Calculated properties

Q: What does PET-OMAD-S (machine-learned potential) give for the (100) surface of LaAg3Al in I4mm (8.6 Å film)?
A: The E_surf is 0.96 J/m2.